DFT results

Task: estimate the HISS+SOC result for the SrLaAuSTe2 (010) surface in Cmcm, #63 (7.2-Å-thick slab).
Answer: ionization potential 4.6 eV

Task: estimate the hybrid DFT (HSE06) result for the V7Ge (100) surface in I4/mmm, #139 (8.4-Å-thick slab).
Answer: electronic density of states near the Fermi level (within about 0.2 eV) 0.708 states/eV per atom

Q: What does HLE16 give for the Ga2AlPAs2 (010) surface in Imm2, #44 (5.9-Å-thick slab)?
A: The EA is 5.3 eV.

Task: estimate the DFT-PBEsol result for Ba2OsBiO6 in R-3 (remark: not the ground state).
Answer: maximum spin magnetic moment on a single atom 1.501 Bohr magnetons

Task: estimate the DFT (LDA) result for SrCa2Zn2 in I4/mmm, #139 (remark: doubtful: it includes the strain energy of another functional's geometry).
Answer: enthalpy of formation -0.1 eV per atom

Task: estimate the r²SCAN-L result for BaNb4O6 in P4/mmm, #123.
Answer: electronic density of states near the Fermi level (within about 0.4 eV) 0.254 states/eV per atom

Q: What does DFT (r2SCAN) give for V3W5 in P4/mmm, #123?
A: The volume is 15 A^3/atom.

Task: estimate the DFT (LDA) result for the (110) surface of SnCoGe in F-43m (10.4 Å film) (remark: doubtful: it includes the strain energy of another functional's geometry).
Answer: surface energy per unit area 1.3 J m⁻²

Task: estimate the r²SCAN+D4 result for silver substituting for aluminum (AgAl) in zinc aluminate spinel (x_Ag = 6.25%).
Answer: calculated width of the largest electronic gap close to EF 2.661 eV and calculated energy of the lowest unoccupied state relative to the highest occupied state 1.127 eV

Q: What does DFT (r2SCAN) give for Zr6CuTe2 in P-62m, #189?
A: The electronic density of states near the Fermi level (within about 0.2 eV) is 0.503 states/eV per atom.

Task: estimate the DFT (r2SCAN) result for a (100) slab of TiPdNiAu (ca. 8 Å thick, outermost gold exchanged for copper).
Answer: magnetic moment 0.2 μ_B/atom

Task: estimate the HISS result for MnFeSi in P-62m, #189.
Answer: electronic density of states near the Fermi level (within about 0.4 eV) 0.217 states/eV per atom, spin polarization near EF -20.65 % and maximum spin magnetic moment on a single atom 3.724 Bohr magnetons

Q: What does r²SCAN+rVV10 give for the (100) surface of Pd2GeSi in P21 (14.8 Å film) (remark: doubtful: it includes the strain energy of another functional's geometry)?
A: The surface energy per unit area is 0.9 J m⁻².

Q: What does DFT (r2SCAN) give for germanium substituting for carbon (GeC) (site 5 of 6) in HfTa2Nb3C6 in P3m1, #156 (1 out of 24)?
A: The electronic density of states near the Fermi level (within about 0.4 eV) is 0.299 states/eV per atom.

Task: estimate the DFT (r2SCAN) result for the neutral nitrogen interstitial (N(i)) in MgTa2Pd9 in P4/mmm, #123 (24-atom supercell).
Answer: electronic density of states near the Fermi level (within about 0.4 eV) 0.299 states/eV per atom

Task: estimate the HSEsol result for the Zr3Ta2C5 (100) surface in C2/m, #12 (18.7-Å-thick slab).
Answer: calculated energy gap 0.0 eV

Task: estimate the PBEsol+D3(BJ) result for the Mg4SeTe3 (11-20) surface in R3m, #160 (6.7-Å-thick slab).
Answer: ionization potential 5.6 eV

Q: What does DFT (r2SCAN) give for an isolated sheet of TiSn4S5Se5 (remark: doubtful)?
A: The ionization potential is 6.2 eV.

Task: estimate the DFT-PBEsol result for P substituting for O (site 3 of 4) in Ba2WO5 in Pnma (1 in 20).
Answer: substitutional energy 6.4 eV

Q: What does hybrid DFT (HSE06) give for a neutral magnesium-site vacancy (VMg) in CaMgAu2 in P4/mmm, #123 (32-atom cell, chemical potentials of the pure elements) (remark: doubtful: it includes the strain energy of another functional's geometry)?
A: The energy of formation is 1.6 eV.

Task: estimate the DFT (r2SCAN) result for a neutral indium-site vacancy (VIn) in Zr2AgIn in I4/mmm, #139 (32-atom supercell).
Answer: mean outward relaxation of the nearest neighbours around the defect -0.019 Å and displacement d_max of the most displaced host atom 0.094 Å

Task: estimate the hybrid DFT (HSE06) result for carbon substituting for nitrogen (CN) in SrNiSiN in P4/nmm, #129 (1 out of 8).
Answer: electronic density of states near the Fermi level (within about 0.4 eV) 0.224 states/eV per atom

Task: estimate the DFT-PBEsol result for the In4P3As (11-20) surface in R3m, #160 (4.2-Å-thick slab).
Answer: EA 3.7 eV

Q: What does DFT-PBEsol give for Mg2Pt6B in Fm-3m?
A: The electronic density of states near the Fermi level (within about 0.4 eV) is 0.480 states/eV per atom.